cubic HfPbO3 [Pm-3m, No. 221] was studied in revPBE (remark: doubtful: it includes the strain energy of another functional's geometry), where its formation energy from the elements equals -2.36 eV per atom. Within rev-vdW-DF2, W3NbSe8 [Pmm2, No. 25] (uniaxial [100] strain of +3.6%) is found to have a DOS within ~0.4 eV of EF of 0.258 states/eV per atom.